Computed values

Zr6PdBi2 in P-62m, #189
functional: LAK
density of states within about 0.2 eV of the Fermi energy: 0.603 states/eV per atom

W2ZrS2Se4 in P3m1, #156
functional: HSE06+D3(BJ)
density of states within about 0.2 eV of the Fermi energy: 0.074 states/eV per atom